Simulation summary

Crystal & Space group & Functional & Result \\
\hline
orthorhombic Mg2Ag7ZnSb2 & Cmmm, #65 & r²SCAN & ε″ (interband, 3 eV) 13; ε″ (interband, 5 eV) 4.7 \\
hexagonal TiV2B6 & P6/mmm, #191 & r²SCAN & ε″ (interband, 3 eV) 15; ε″ (interband, 5 eV) 9.1 \\
orthorhombic Y3Pt2Sn3 & Cmcm, #63 & r²SCAN & ε″ (interband, 0.5 eV) 30; ε″ (interband, 0.75 eV) 31; ε″ (interband, 1 eV) 32; ε″ (interband, 1.25 eV) 23; ε″ (interband, 1.5 eV) 20; ε″ (interband, 2 eV) 16 \\
Mg6ZnBi & Amm2 & r²SCAN & ε″ (interband, 3 eV) 6.9; ε″ (interband, 5 eV) 1.5 \\
trigonal LaMgAu2Al2 & P-3m1, #164 & r²SCAN & ε″ (interband, 0.5 eV) 40; ε″ (interband, 0.75 eV) 33; ε″ (interband, 1 eV) 29; ε″ (interband, 1.25 eV) 22; ε″ (interband, 1.5 eV) 22; ε″ (interband, 2 eV) 13 \\
tetragonal Ca2Ir4GaGe3 & P-4m2, #115 & r²SCAN & ε″ (interband, 3 eV) 10; ε″ (interband, 5 eV) 5.9 \\
tetragonal CaCo2B2 & I4/mmm, #139 & r²SCAN & ε″ (interband, 0.5 eV) 50; ε″ (interband, 0.75 eV) 30; ε″ (interband, 1 eV) 26; ε″ (interband, 1.25 eV) 20; ε″ (interband, 1.5 eV) 15; ε″ (interband, 2 eV) 11 \\
tetragonal Ba3Nb2O5S2 & I4/mmm, #139 & r²SCAN & ε″ (interband, 3 eV) 1.4; ε″ (interband, 5 eV) 3.2 \\
monoclinic Hf4ON & P21/c, #14 & r²SCAN & ε″ (interband, 0.5 eV) 31; ε″ (interband, 0.75 eV) 30; ε″ (interband, 1 eV) 30; ε″ (interband, 1.25 eV) 25; ε″ (interband, 1.5 eV) 19; ε″ (interband, 2 eV) 13 \\
monoclinic La6Sb3AsP2 & C2/m, #12 & r2SCAN+rVV10 & ε″ (interband, 3 eV) 10; ε″ (interband, 5 eV) 7.8 \\
tetragonal HfMnPt2 & P4/mmm, #123 & r²SCAN & ε″ (interband, 0.5 eV) 14; ε″ (interband, 0.75 eV) 25; ε″ (interband, 1 eV) 31; ε″ (interband, 1.25 eV) 17; ε″ (interband, 1.5 eV) 15; ε″ (interband, 2 eV) 17 \\
tetragonal La4YTe5 & I4/mmm, #139 & r2SCAN+rVV10 & ε″ (interband, 0.5 eV) 26; ε″ (interband, 0.75 eV) 6.8; ε″ (interband, 1 eV) 3.7; ε″ (interband, 1.25 eV) 2.9; ε″ (interband, 1.5 eV) 3.0; ε″ (interband, 2 eV) 3.4 \\
orthorhombic La2Ag3Ga & Imm2, #44 & r²SCAN & ε″ (interband, 3 eV) 6.7; ε″ (interband, 5 eV) 6.1 \\
hexagonal NdNiAl & P-62m, #189 & r²SCAN & ε″ (interband, 0.5 eV) 75; ε″ (interband, 0.75 eV) 53; ε″ (interband, 1 eV) 43; ε″ (interband, 1.25 eV) 27; ε″ (interband, 1.5 eV) 19; ε″ (interband, 2 eV) 23 \\
cubic Pa2Ru6P & Fm-3m, #225 & r²SCAN & ε″ (interband, 3 eV) 26; ε″ (interband, 5 eV) 17 \\
Rh3Cu2Sb & P-3m1 & r²SCAN & ε″ (interband, 3 eV) 14; ε″ (interband, 5 eV) 6.4 \\
orthorhombic MgZn2Ga5 & Immm, #71 & r²SCAN & ε″ (interband, 3 eV) 12; ε″ (interband, 5 eV) 2.2 \\
Ti5Sn3 & P63/mcm & r²SCAN & ε″ (interband, 0.5 eV) 51; ε″ (interband, 0.75 eV) 31; ε″ (interband, 1 eV) 30; ε″ (interband, 1.25 eV) 30; ε″ (interband, 1.5 eV) 36; ε″ (interband, 2 eV) 17 \\
monoclinic NiPd2As4 & C2/m, #12 & r²SCAN & ε″ (interband, 3 eV) 17; ε″ (interband, 5 eV) 7.0 \\
tetragonal Y3Pd2Ag & P4/mmm, #123 & r²SCAN & ε″ (interband, 3 eV) 5.0; ε″ (interband, 5 eV) 9.8 \\
orthorhombic LaMg5Ge2 & Immm, #71 & r²SCAN & ε″ (interband, 0.5 eV) 56; ε″ (interband, 0.75 eV) 54; ε″ (interband, 1 eV) 37; ε″ (interband, 1.25 eV) 28; ε″ (interband, 1.5 eV) 26; ε″ (interband, 2 eV) 18 \\
TaPt6Al & P4/mmm & r²SCAN & ε″ (interband, 3 eV) 27; ε″ (interband, 5 eV) 9.1 \\
monoclinic Rh2PtB2 & Cc, #9 & r²SCAN & ε″ (interband, 3 eV) 16; ε″ (interband, 5 eV) 11 \\
monoclinic Nb2V2C3 & C2/m, #12 & r²SCAN & ε″ (interband, 3 eV) 14; ε″ (interband, 5 eV) 11 \\